Ir(110)/1L-HfSe<sub>2</sub> contact / r2SCAN+rVV10 with HSE06 band edges (remark: the sheet didn't stay whole; this method failed a lab check: a barrier's change between two contacts, against spectra) / n-type Schottky barrier height 0.524 eV / p-type Schottky barrier height 0.612 eV
GaN/a-La<sub>0.9</sub>Zr<sub>0.1</sub>O<sub>0.94</sub>N<sub>0.4</sub> interface / r2SCAN with hybrid band edges (remark: a learned potential made the glass) / valence-edge offset (barrier for holes) -0.625 eV
tetragonal MoSi<sub>2</sub>(001) deposited on orthorhombic ScAlN<sub>2</sub>(010) [wurtzite (10-10)] / r2SCAN+rVV10 with HSE06 band edges (remark: this method failed a lab check: a barrier's change between two metals on one substrate) / n-type Schottky barrier height 1.23 eV / p-type Schottky barrier height 2.98 eV
3C-SiC(100) with a CaGe overlayer / r2SCAN with HSE06 band edges (remark: this method failed its lab check) / n-type Schottky barrier height 0.57 eV / p-type Schottky barrier height 1.65 eV
Co(0001)/β-gallia-structured Ga<sub>2</sub>O<sub>3</sub>(100) / r2SCAN+rVV10 / interface spacing 2.24 Å
P21/c MoO2(10-1) on P42/mnm CoF2(101) / r2SCAN+rVV10 with HSE06 band edges (remark: this method failed a lab check: a barrier's change between two metals on one substrate) / n-type Schottky barrier height 2.77 eV / p-type Schottky barrier height 2.20 eV
AlN(10-10) with a CaAg overlayer / r²SCAN / energy per unit interface area 1.28 J m-2
Mo<sub>3</sub>Zn on a-HfO<sub>2</sub> / r2SCAN with HSE06 band edges (remark: a learned potential made the glass; doubtful) / p-type Schottky barrier height 3.942 eV
Fm-3m HoS(100) on Fm-3m CdO(100) / r2SCAN+rVV10 with HSE06 band edges (remark: this method failed a lab check: a barrier's change between two metals on one substrate; 4f levels left out) / n-type Schottky barrier height -1.40 eV / p-type Schottky barrier height 2.28 eV
fluorite-type PtIn<sub>2</sub>(111) deposited on Nowotny–Juza LiZnP(110) / r2SCAN+rVV10 with HSE06 band edges (remark: this method failed a lab check: a barrier's change between two metals on one substrate) / n-type Schottky barrier height 1.15 eV / p-type Schottky barrier height 0.70 eV
P63/mmc Hf2S(0001) on Fd-3m Ge(111) / r2SCAN+rVV10 with HSE06 band edges (remark: this method failed a lab check: a barrier's change between two metals on one substrate) / n-type Schottky barrier height 0.56 eV / p-type Schottky barrier height 0.11 eV
Ru3Hf on amorphous Al2O3 / r²SCAN (remark: a learned potential made the glass) / work function Φ of the detached electrode 3.997 eV / unrelaxed work of separation 2.412 J m-2